Calculated properties

According to hybrid DFT (HSE06), Mo6Ta2W (space group C2/m, monoclinic) (under uniaxial strain of +1% in the [001] direction) has a volume per atom of 16 Å^3/atom.